* Ge(001)-(2×1) with all other surface sites capped by H, reaction SiH2I2(g) → SiH2I* + I* (dissociative adsorption) at the two atoms of one dimer (bare Ge and bare Ge), periodic surface cell, 2.56 nm²: r2SCAN+rVV10 bond distance of the new Si-Ge bond in the product state 2.37 Å, bond distance of the new I-Ge bond in the product state 2.56 Å
* pre-reaction complex in the gas-phase reaction of MoF<sub>6</sub> with cyclo[NHSiH<sub>2</sub>NHSiH<sub>2</sub>] to give Mo(NHSiH<sub>2</sub>NHSiH<sub>2</sub>F)F<sub>5</sub>, singlet; second reactant: a molecular model of a silazane ring of two Si; surface modeled: silicon nitride: ωB97X-D3(BJ) (remark: a structure keeps a stray imaginary mode) entropy minus the summed entropies of the isolated reactants, all at 1 bar and 298 K -170.0 J/(mol K)
* an extra Y atom in organosilicate glass (SiCOH) with two methyl groups to three Si, charge +1, mean over cells: r2SCAN (remark: the glass is a bond-switching model) Bader charge of Y in the initial-state minimum before the hop 2.24 e, initial-state total magnetic moment for migration 0 μB, d<sub>min</sub>(Y–X), X = any atom, migration initial state 2.03 Å, network deformation energy of the glass in the initial configuration of the diffusion hop 9.03 eV
* ZnTe [#216], copper interstitial at an intrinsic-type stacking fault with (111) fault plane, net charge +1 e: r2SCAN (remark: not checked against measurements) minimum segregation energy over sites in the planar fault, for the side of the polar fault on which the defect has the lower energy, negative if bound to the fault -0.050 eV
* monoclinic (P21/c) Hf0.5Zr0.5O2 with Al on 12.5% of the cation sites and compensating vacancies on 3.12% of the O sites, stress-free, one quasi-random Hf14Zr14Al4O62 cell: r2SCAN+rVV10 (remark: not checked against measurements) ε<sub>∞</sub> (mean) 4.54
* ZnInGaO4 [R3m], Mg on In's site, ordered model, charge -1, no free-carrier scattering, 1e20 defects/cm³, averaged over directions: r2SCAN + T-matrix and Boltzmann transport (remark: this method missed its lab check on dopants that give free carriers; the defect's scattering is probably a little low; the real, disordered material conducts heat much less well) LTC at 300 K with a 20 nm boundary MFP 5.33 W/mK, LTC at 300 K with a 100 nm boundary MFP 9.44 W/mK, LTC at 300 K with a 1000 nm boundary MFP 16.0 W/mK
* amorphous oxide with a metal composition of In:Ga:Zn = 3:1:2, O atom (of a hydroxyl; neighbours Zn at 2.01 Å (which has 5 O), Zn at 2.04 Å (4 O), Zn at 2.08 Å (5 O); H at 1.007 Å; 1.01 Å from the defect) at interstitial H (charge +1; as a hydroxyl; nearest metals Zn at 2.3 Å, Zn at 2.3 Å, Zn at 2.5 Å, In at 2.6 Å and In at 2.7 Å): r2SCAN (remark: not checked against measurements; a learned potential made the glass; without the cell's charged background, about 0.2 eV higher per unit of positive charge; with the core hole its sign may differ) initial-state chemical shift of the O 1s binding energy from its mean in the defect-free film 0.11 eV, O 1s BE shift (initial state only, same atom, defective minus pristine) 0.79 eV
* amorphous In-Ga-Zn oxide (In:Ga:Zn = 2:1:1), Ga atom (bonded to 5 O; 3.65 Å from the defect) at interstitial H (charge +1; as a hydroxyl; nearest metals Ga at 2.5 Å, Zn at 2.6 Å, In at 2.7 Å, Zn at 2.8 Å and In at 3.0 Å): HSE06 on r2SCAN geometries (remark: such values missed their lab check; a learned potential made the glass; includes a lasting rearrangement of the glass) ⁷¹Ga quadrupole coupling constant (C_Q) 21.4 MHz
* glassy ZrF<sub>4</sub>, reaction Zr* + 4 F* + 2 Hacac(g) → Zr vacancy + ZrF2(acac)2(g) + 2 HF(g) at a top Zr atom (originally bonded to 6 F), 1.39 nm^2 surface supercell: ωB97M-V//r2SCAN+rVV10 (remark: r2SCAN+rVV10 missed its lab check on which materials etch; one site of one small amorphous model) ΔE<sub>rxn</sub> per atom removed (overall reaction) 2.37 eV
* reaction Hf(HN(CH3)2)(N(CH3)2)(NH)* → Hf(N(CH3)2)(NH)* + HN(CH3)2* on Hf/N-terminated HfN(100): harmonic transition-state theory on optB88-vdW//rev-vdW-DF2 (remark: the same calculation in rev-vdW-DF2 missed its lab check on barriers; the program warned about an electronic state) log₁₀ of the forward rate constant k<sub>f</sub> (s⁻¹) at 200 °C 5.4, log₁₀ of the forward rate constant k<sub>f</sub> (s⁻¹) at 300 °C 6.8, log₁₀ of the forward rate constant k<sub>f</sub> (s⁻¹) at 400 °C 7.8, log10 of the reverse reaction rate per site in s⁻¹ at unit coverages and 300 °C 6.2
* the reaction CH3NCH2* → CH3NCH* + H* on Si-terminated TiSi(210) (axes b < c < a): harmonic transition-state theory on RPBE//rev-vdW-DF2 log₁₀ of the forward rate constant k<sub>f</sub> (s⁻¹) at 200 °C 5.9, log₁₀ of the forward rate constant k<sub>f</sub> (s⁻¹) at 300 °C 7.2, log₁₀ of the forward rate constant k<sub>f</sub> (s⁻¹) at 400 °C 8.1, log10 of the reverse reaction rate per site in s⁻¹ at unit coverages and 300 °C 9.0, log10 of the reactive uptake coefficient per gas-surface collision at T = 300 °C -5.6
* gaseous SbCl2(OEt), name: dichloro(ethoxo)antimony: ωB97M-V//ωB97X-D3(BJ) (remark: not checked against measurements; the ion is at best metastable) adiabatic ionisation energy 9.65 eV
* gas-phase dissociative electron attachment e⁻ + HfCp2H2 → HfCpH2⁻ + Cp: r2SCAN-D4//ωB97X-D3(BJ) (remark: not checked against measurements; a ground state's spin is unsure) thermodynamic threshold (T = 0 K) 4.33 eV
* Al3Nb [I4/mmm], Al vacancy, the 4d Al site, D022 structure: r2SCAN relaxation volume V<sub>rel</sub> calculated with a supercell of 256 lattice sites -2.2 Å3, minimum distance between the vacant lattice site and Al 2.55 Å
* gaseous Fe(CO)4(NH3): PBE0-D3(BJ) d<sub>min</sub>(Fe-C), central atom to ligand 1.755 Å, largest Fe-C separation between central Fe and a ligand C 1.786 Å, Fe-N bond length (central atom to ligand) 2.068 Å, IAO atomic charge at the Fe centre 0.54 e, Bader partial charge on the Fe centre 0.77 e
* polar orthorhombic (Pca21) HfO2 with Si on 3.12% of the cation sites and uncompensated vacancies on 1.56% of the O sites, stress-free, one quasi-random Hf31SiO63 cell: HSE06 (remark: not checked against measurements) Hill-averaged bulk modulus 204 GPa, Hill shear modulus, G<sub>H</sub> 107 GPa